Simulation summary

a-InGaZnO4 (low density, 5.53 g/cc), O atom (bonded to 1 In, 1 Ga and 1 Zn at 1.82 to 2.26 Å), no defects, quench #2 by HSE06 on r2SCAN geometries (remark: such values missed their lab check; a learned potential made the glass) -> quadrupole coupling C_Q of ¹⁷O 4.99 MHz